Calculations on tetragonal Hf2Ti2BiSb in I4mm with SevenNet-0 (machine-learned potential) yield a mean atomic volume of 21.1 Å^3/atom.
When undoped GeS2 (phase not stated) is measured, the band gap is 3.4 eV. With HISS, we obtain for substitutional Te on the S site in tetragonal germanium disulphide (GeS2) in I-42d (1 in 32) a calculated widest band gap in the vicinity of the Fermi level of 3.425 eV and a calculated gap between the highest occupied and lowest unoccupied levels of 3.425 eV.
With DFT-LDA, we obtain for the tetragonal Zr4CrZn3(110) surface in P4/mmm (11.6 Å film) (remark: doubtful: it includes the strain energy of another functional's geometry) a surface energy per unit area of 2.20 J/m^2.
With DFT (r2SCAN), we obtain for Ga substituting for Hg in HgSbTeI in Cm (1 in 6) an energy of substitution of 0.57 eV.
Calculations on a neutral missing Ir atom (next to 6 La and 1 Rh) in rhombohedral La6RuIr2Rh in R3 (30-atom cell) with hybrid DFT (HSE06) yield a DOS near E_F (about ±0.4 eV) of 0.498 states/eV per atom.
Calculations on the (100) surface of Na2ZnPH in P21/m (6.0 Å film) with DFT (PBEsol) yield an ionization potential of 2.16 eV.
With DFT-LDA, we obtain for tetragonal IrRh4 in I4/m (remark: doubtful: it includes the strain energy of another functional's geometry) an E_f of 0.00 eV atom⁻¹.
Calculations on the monoclinic Hf2PtAu(001) surface in P21/m (12.6 Å film) with DFT (r2SCAN) yield a surface energy per unit area of 1.74 J/m^2.
With rMS-RPBEl, we obtain for orthorhombic FeCu4Se2S2 in Fmm2 a calculated energy gap of 0.00 eV.
Calculations on a neutral H interstitial in Nb2IrSi2 in C2/m (30-atom cell) with hybrid DFT (HSE06) yield a DOS near E_F (about ±0.4 eV) of 0.317 states/eV per atom.
Calculations on the monoclinic FePdSb4(001) surface in P21/c (9.6 Å film) with hybrid DFT (HSE06) (remark: doubtful: it includes the strain energy of another functional's geometry) yield a surface energy per unit area of 0.47 J/m^2.
Calculations on a neutral missing O atom (4-fold site) in tetragonal BNT (NaBiTi2O6) in P4mm (30-atom cell, from the pure elements) with TPSS (remark: doubtful: it includes the strain energy of another functional's geometry) yield a ΔE_f of 4.25 eV.
Calculations on substitutional Na on the Hf site in tetragonal Hf4ZrN4 in I4/m (1 in 16) with DFT (PBEsol) yield an energy of substitution of 2.69 eV.
With DFT (r2SCAN), we obtain for Hf substituting for Cu in CuCNS in P63mc (1 in 8) a net magnetic moment of the simulation cell (spin only) of 3 Bohr magnetons and a highest spin magnetic moment among all atomic sites of 0.537 Bohr magnetons.
With DFT (r2SCAN), we obtain for a neutral missing Ti atom (5-fold site) in tetragonal Ti4N3 in I4/mmm (35-atom cell) a DOS near E_F (about ±0.4 eV) of 0.557 states/eV per atom.
With DFT (r2SCAN), we obtain for a neutral Sb vacancy (5-fold site) in Ba2Pd4SnSb3 in P-4m2 (30-atom cell) a DOS near E_F (about ±0.4 eV) of 0.450 states/eV per atom.
With DFT (PBEsol), we obtain for the tetragonal Nb4Ru5Zn(110) surface in P4/mmm (4.4 Å film) (remark: doubtful) a DOS near E_F (about ±0.2 eV) of 0.888 states/eV per atom.
With HISS, we obtain for a neutral Hf-on-Zr antisite in HfZrCTe in P63mc (32-atom cell) a DOS near E_F (about ±0.4 eV) of 0.206 states/eV per atom.
Calculations on the (100) surface of FeB in Cmcm (8.5 Å film) with MS-B86bl (remark: doubtful: it includes the strain energy of another functional's geometry) yield a surface energy per unit area of 3.16 J/m^2.
Calculations on orthorhombic LiEuPSe4 in Ama2 with DFT (PBEsol) yield a DOS near E_F (about ±0.4 eV) of 1.292 states/eV per atom, a DOS spin polarization near E_F of 95.75 % and a highest spin magnetic moment among all atomic sites of 6.783 Bohr magnetons.
With r2SCAN+rVV10, we obtain for the tetragonal TaRh2Al(100) surface in I4/mmm (10.1 Å film) a vacuum work function of 4.76 eV.
Calculations on a neutral S interstitial in Cd5S3Se2 in C2 (30-atom cell) with evGW@r2SCAN yield a calculated widest band gap in the vicinity of the Fermi level of 1.581 eV and a calculated gap between the highest occupied and lowest unoccupied levels of 1.581 eV.
With r2SCAN+rVV10, we obtain for substitutional Au on the Co site (site 5 of 5) in tetragonal IrCo14Ni in P4/mmm (1 in 28) (remark: doubtful: it includes the strain energy of another functional's geometry) an energy of substitution of 1.00 eV.
With DFT (PBEsol), we obtain for monoclinic MnFeCo3Pd3 in C2/m a Pd–neighbour distance averaged over the 12 closest atoms of 2.610 angstrom.
With DFT (r2SCAN), we obtain for tetragonal Mg5Ga4Al4 in I4/m an E_f of -0.09 eV atom⁻¹.
Calculations on substitutional Ba on the Sr site in orthorhombic Sr2CaZn3Sn4 in C222 (1 in 6) with r2SCAN+rVV10 yield a DOS near E_F (about ±0.4 eV) of 0.250 states/eV per atom.
With DFT (r2SCAN), we obtain for substitutional F on the O site (next to 2 Ti and 1 W) in tetragonal WTiO4 in I-4m2 (12.5% F) a lattice parameter along the a axis of 3.927 angstrom, a c-axis lattice parameter of 8.625 angstrom, an average of the 3 shortest interatomic distances from the doping site of 2.137 angstrom and a ΔV_atom/V_atom of 1.415 %.
With hybrid DFT (HSE06), we obtain for a neutral missing Zn atom in cubic ScHfRhZn in F-43m (32-atom cell) a DOS near E_F (about ±0.4 eV) of 0.446 states/eV per atom.
Calculations on the rhombohedral YZrP2(10-10) surface in R-3m (11.0 Å film) with PET-OMat-S (machine-learned potential) yield a surface energy per unit area of 1.70 J/m^2.
With hybrid DFT (HSE06), we obtain for a neutral Sr-on-Ca antisite (site 3 of 3) in SrCa5Ag6 in P2/m (24-atom cell) a DOS near E_F (about ±0.4 eV) of 0.595 states/eV per atom.
With DFT (r2SCAN), we obtain for Co3Cu in P4/mmm a DOS near E_F (about ±0.4 eV) of 0.724 states/eV per atom, a DOS spin polarization near E_F of -63.98 % and a highest spin magnetic moment among all atomic sites of 1.912 Bohr magnetons.
Calculations on tetragonal Zn2GeTe4 in I-42m with hybrid DFT (HSE06) yield a m_e* of 0.48 m_0.